DFT results

BEEF-vdW on rescaled rev-vdW-DF2 geometries run on subsurface C interstitial in TiN(100), areal carbon concentration 1.4 nm⁻², lowest-energy configuration with the atom 2.15–4.3 Å below the surface (remark: the same calculation in rev-vdW-DF2 missed its lab check on pure metals; a host atom moved far off its site) finished: E_abs (C reference: CH4(g) − 2 H2(g), exothermic if < 0) = 5.90 eV
BEEF-vdW on rescaled rev-vdW-DF2 geometries run on subsurface interstitial S under the Si-terminated C49-TiSi2(021) surface, axes a < c < b, 1.2 S atoms/nm², most stable site up to 2.37 Å deep (remark: the same calculation in rev-vdW-DF2 missed its lab check on pure metals; the real surface would probably be partly covered by its own adatoms; a host atom moved far off its site; metastable, as a structure with a displaced host atom lies over 1 eV lower) finished: E_abs(S) relative to gas-phase H2S minus H2 (negative = energetically favorable) = 2.99 eV, energy with respect to surface-adsorbed S = 4.78 eV
rev-vdW-DF2 run on interstitial B impurity in the subsurface of Ir(211) (stepped), areal boron concentration 1.4 nm⁻², lowest-energy configuration with the atom in the first 2.15 Å below the surface (remark: this method missed its lab check on pure metals) finished: absorption energy of B relative to BH3(g) − 3/2 H2(g) (negative = exothermic) = -1.02 eV, energy with respect to surface-adsorbed B = 1.12 eV